Calculated properties

Within r2SCAN meta-GGA, In₇Ta₄F₂₄ in P1̄ is found to have a volume of 17.6 Å³/atom.